Calculated properties

* hydroxylated m-HfO2(-111) (2.3 terminal OH/nm², 2.3 bridging OH/nm²), reaction MoCl5 → MoCl4* + Cl* at a full inhibitor layer of aniline (bound by aniline + OH* → C6H6N* + H2O; 4.6 per nm²), 1.31 nm² cell: HSE06-D3(BJ)//r2SCAN+rVV10 (remark: not checked against measurements; from a constrained structure, not a true saddle) transition-state level, with the zero of energy at the separated reactants 4.99 eV, activation barrier from the adsorbed state 5.65 eV, inhibitor-induced shift in transition-state energy (inhibited minus uninhibited surface, each at its best site) 8.32 eV